First-principles data

DFT-r2SCAN predicts that the (10-12) surface of AlZr4N3 [P63/mmc] has a vacuum work function of 3.05 eV.

DFT-r2SCAN predicts that rhombohedral Ti2CuAl3 [R-3m, No. 166] has a mean formation energy of a set of vacancies of 2.00 eV.

DFT-r2SCAN gives tetragonal Pd5TlAs [P4/mmm, No. 123] a volume per atom of 16.5 Å3/atom.

DFT-r2SCAN gives monoclinic MgHf15Si16 [Cm, No. 8] a mass per unit volume of 9.64 g/cc, an energy relative to competing phases of 30 meV/atom, a cohesive energy (E_coh) of 6.15 eV per atom and a Fermi-level density of states of 0.28 per eV per atom.